With PET-OMat-S (machine-learned potential), we obtain for InAl₃SbAs₃ (space group P1) an energy relative to the composition-weighted average of InAl₃Sb₄ and InAl₃As₄ in their Cm forms of 17.18 meV/atom.